| formula | symmetry | case | method | remark | result |
|---|---|---|---|---|---|
| YLaO3 | P-3m1 | +3.6% biaxial strain in the (0001) plane, other dimensions held | RPBE+SOC | - | strain-induced change in total energy 35.34 meV/atom; average in-plane stress (tensile positive) 9.195 GPa |
| Cr5B3 | I4/mcm | -3.6% uniaxial strain along [001] | PW91 | - | density of electronic states g(E) within roughly 0.4 eV on either side of the Fermi level 0.762 states/eV per atom |
| VTiS4 | - | sheet | DFT (PBE) | doubtful | magnetic moment 0.05 μ_B/atom |
| ordered InP0.5Sb0.5 | C222 | - | DFT (PBEsol) | - | calculated energy gap 0.00 eV |